Simulation summary

Formula  Symmetry  Case  Theory  Remark  Result
alpha-cristobalite SiO2  P41212  Fe_{Si}, 25% Fe  DFT (PBEsol)  -  net μ_spin per cell 4 Bohr magnetons; largest local magnetic moment (spin contribution) 2.874 Bohr magnetons
AuAgF6  P312  neutral Cu_{i}, 24-atom cell  TASK  -  net μ_spin per cell 1 Bohr magnetons; largest local magnetic moment (spin contribution) 0.626 Bohr magnetons
CsNaPbF6  P312  In substituting for Pb, 25% In  DFT (LDA)  -  net μ_spin per cell 1 Bohr magnetons; largest local magnetic moment (spin contribution) 0.149 Bohr magnetons
RbIrTe2  R-3m  Ru substituting for Ir, 1 in 7  SCAN  doubtful: the moment doesn't fit the electron count, so bands are partly filled on this k-mesh  net μ_spin per cell 0.778 Bohr magnetons; largest local magnetic moment (spin contribution) 0.494 Bohr magnetons
SbSe2  -  Bi substituting for Se (3-fold site) in a sheet, 1 in 48  hybrid DFT (HSE06)  -  net μ_spin per cell 1 Bohr magnetons; largest local magnetic moment (spin contribution) 0.243 Bohr magnetons
Cu2ZnSnS4  I-4  Ir_{Sn}, 1 in 4  DFT (r2SCAN)  doubtful  net μ_spin per cell 1 Bohr magnetons; largest local magnetic moment (spin contribution) 0.490 Bohr magnetons
wurtzite-derived N2SiZn  -  substitutional B on the Zn site, 1 in 8  DFT (PBEsol)  -  net μ_spin per cell 0.926 Bohr magnetons; largest local magnetic moment (spin contribution) 0.065 Bohr magnetons
AlB2-type ScB2  P6/mmm  Mn substituting for Sc, 1 in 8  r²SCAN+SOC  doubtful  net μ_spin per cell 2.713 Bohr magnetons
wolframite-type MgMoO4  -  Cd_{Mo}, 1 in 4  DFT (PBEsol)  -  net μ_spin per cell 4 Bohr magnetons; largest local magnetic moment (spin contribution) 0.753 Bohr magnetons
Fr2NiCl6  Fm-3m  neutral V_{Cl}, 36-atom cell  DFT (PBEsol)  -  net μ_spin per cell 1 Bohr magnetons; largest local magnetic moment (spin contribution) 0.635 Bohr magnetons
Hg3S2F2  I213  O_{F}, 25% O  r²SCAN-L  -  net μ_spin per cell 1 Bohr magnetons; largest local magnetic moment (spin contribution) 0.537 Bohr magnetons
KMgCuS2  P2/c  neutral V_{Cu}, 40-atom cell  DFT (LDA)  -  net μ_spin per cell 1 Bohr magnetons; largest local magnetic moment (spin contribution) 0.406 Bohr magnetons